{"formula": "YGaN2", "sg": "P3m1", "case": "-3% biaxial strain in the (0001) plane", "xc": "PBE", "me* [m₀]": 0.16}
{"formula": "wurtzite boron phosphide", "sg": "No. 186", "case": "+1.6% (11-20) biaxial strain", "xc": "PBE+rVV10L", "me* [m₀]": 0.35, "experiment": "unstrained BP (zincblende, F-43m): electron mass = 0.67 m_e (300 K)"}